Computed values

- BeHSbSr (P3m1), (11-20) surface, 8.4 Å film: DFT-PBEsol surface energy 0.8 J/m2
- SiZr2 (P-62m), (10-10) surface, 6.3 Å film: PET-OMAD-S (machine-learned potential) surface energy 1.9 J/m2
- GeSnSr2Zn2 (P-6m2), (11-20) surface, 4.5 Å film: MACE-MPA-0 (machine-learned potential) surface energy 0.7 J/m2
- FrGaSSe (P-1), (1 0 0) surface, 5.5 Å film: DFT (r2SCAN) surface energy 0.3 J/m2
- BaAgSbSe3 (P21/m), (010) surface, 10.6 Å film: MACE-MPA-0 (machine-learned potential) surface energy 0.4 J/m2
- Pd2Zn5 (P4/mbm), (1 0 0) surface, 4.4 Å film: MACE-MPA-0 (machine-learned potential) surface energy 1.0 J/m2
- AlMn3V2 (P4/mmm), (1 1 0) surface, 8.1 Å film: DFT-PBEsol (remark: doubtful) surface energy 2.9 J/m2
- Fr2Pd3Te4 (Fmmm), (1 1 0) surface, 8.9 Å film: MS0 (remark: doubtful: it includes the strain energy of another functional's geometry) surface energy 0.6 J/m2
- AsPd3Se (C2/m), (0 0 1) surface, 19.2 Å film: PET-OMAD-S (machine-learned potential) surface energy 0.5 J/m2
- SnV2 (I4/mmm), (1 0 1) surface, 12.1 Å film: HSE12 (remark: doubtful: it includes the strain energy of another functional's geometry) surface energy 2.0 J/m2
- In2Al2PSb3 (Cm), (010) surface, 6.6 Å film: DFT (LDA) (remark: doubtful: it includes the strain energy of another functional's geometry) surface energy 0.7 J/m2
- BaNiGa3 (I4mm), (100) surface, 6.6 Å film: SevenNet-l3i5 (machine-learned potential) surface energy 0.5 J/m2
- Rb2UO4 (I4/mmm), (100) surface, 8.7 Å film: hybrid DFT (HSE06) surface energy 0.5 J/m2
- AuInSe3Sn (Cmcm), (0 1 0) surface, 13.9 Å film: DFT-PBEsol surface energy 0.3 J/m2
- InLaMgZn (F-43m), (1 1 0) surface, 12.8 Å film: r²SCAN+SOC (remark: doubtful: it includes the strain energy of another functional's geometry) surface energy 0.8 J/m2
- Ag2IrY3 (P-3m1), (10-10) surface, 17.1 Å film: DFT (r2SCAN) surface energy 1.1 J/m2
- fcc HRu, (0 0 1) surface, 11.9 Å film: DFT-PBEsol surface energy 2.0 J/m2
- AlAu (P4/nmm), (0 0 1) surface, 5.3 Å film: r²SCAN+D4 surface energy 1.1 J/m2
- Ba2SrAg (Pnma), (010) surface, 16.6 Å film: r²SCAN+rVV10 surface energy 0.5 J/m2
- Br6SnZr (R-3), (11-20) surface, 10.2 Å film: hybrid DFT (HSE06) surface energy 0.1 J/m2
- AgCa3In2 (P4/mmm), (1 1 0) surface, 5.2 Å film: PET-OMAD-S (machine-learned potential) surface energy 0.5 J/m2
- BiSbSn2Te5 (Cm), (0 1 0) surface, 6.2 Å film: TM (remark: doubtful: it includes the strain energy of another functional's geometry) surface energy 0.2 J/m2
- ordered Sr0.7Ca0.3 (P-1), (1 0 0) surface, 11.1 Å film: PET-MAD-S 1.6 (machine-learned potential) surface energy 0.5 J/m2
- CoCu5Ni4 (C2/m), (1 0 0) surface, 12.4 Å film: hybrid DFT (HSE06) (remark: doubtful: it includes the strain energy of another functional's geometry) surface energy 1.3 J/m2